## tetragonal Hf5Pt3 (P-4m2), +3% uniaxial strain along [001]
hybrid DFT (HSE06) results
lowest zone-center optical phonon frequency (negative if imaginary): 57.96 cm-1

## orthorhombic Al4CO4 (Cmc21), +1% biaxial strain in the (001) plane
r2SCAN+D3(BJ)-ATM results
lowest zone-center optical phonon frequency (negative if imaginary): 160.0 cm-1
one-third of the trace of the high-frequency dielectric tensor: 3.149
n_avg (long-wavelength limit, mean over directions): 1.774
observed: unstrained Al4CO4 (orthorhombic): refractive index 1.985 (at 589 nm, least principal value)

## tetragonal Cs2Sr2PAs (P4mm)
DFT-PBEsol results
lowest zone-center optical phonon frequency (negative if imaginary): 32.22 cm-1

## monoclinic Ag2ZnSnS3Te (Cm)
MACE-MPA-0+D3(BJ) (machine-learned potential) results
lowest zone-center optical phonon frequency (negative if imaginary): 37.47 cm-1

## rhombohedral CdIn2SiO6 (R3)
DFT-PBEsol results
lowest zone-center optical phonon frequency (negative if imaginary): 97.91 cm-1
one-third of the trace of the high-frequency dielectric tensor: 4.734
n_avg (long-wavelength limit, mean over directions): 2.176
birefringence (ne − no): -0.061

## tetragonal NbMoN (P4/nmm), -1% biaxial strain in the (001) plane
hybrid DFT (HSE06) results
lowest zone-center optical phonon frequency (negative if imaginary): 150.5 cm-1

## Mg5S4Te (I-4m2), +1% biaxial strain in the (001) plane
DFT (r2SCAN) results
lowest zone-center optical phonon frequency (negative if imaginary): 55.75 cm-1
one-third of the trace of the high-frequency dielectric tensor: 4.087
n_avg (long-wavelength limit, mean over directions): 2.022
birefringence (ne − no): -0.005

## orthorhombic MnNi5 (Cmmm)
hybrid DFT (HSE06) results
lowest zone-center optical phonon frequency (negative if imaginary): 135.2 cm-1

## tetragonal Sc4Co (I4/m)
hybrid DFT (HSE06) results
lowest zone-center optical phonon frequency (negative if imaginary): 98.87 cm-1

## orthorhombic Al2B3As3Sb2 (Imm2), at 8 GPa
DFT (r2SCAN) results
lowest zone-center optical phonon frequency (negative if imaginary): 53.22 cm-1

## tetragonal VMn2 (I4/mmm)
PET-OMat-S (machine-learned potential) results
lowest zone-center optical phonon frequency (negative if imaginary): 168.3 cm-1

## tetragonal GeS2 (I-42d)
hybrid DFT (HSE06) results
lowest zone-center optical phonon frequency (negative if imaginary): 97.55 cm-1

## rhombohedral Ga5P3AsSb (R3m)
GFN1-xTB (tight binding) results
lowest zone-center optical phonon frequency (negative if imaginary): 27.30 cm-1

## monoclinic K3NaN4I2 (Cm)
DFT-PBEsol results
lowest zone-center optical phonon frequency (negative if imaginary): 32.83 cm-1

## tetragonal RuPd2NiGe2 (P-4m2)
SevenNet-l3i5 (machine-learned potential) results
lowest zone-center optical phonon frequency (negative if imaginary): 66.87 cm-1

## monoclinic Ga3SiCN3 (Pm)
DFT (r2SCAN) results
lowest zone-center optical phonon frequency (negative if imaginary): 147.8 cm-1
one-third of the trace of the high-frequency dielectric tensor: 5.616
n_avg (long-wavelength limit, mean over directions): 2.370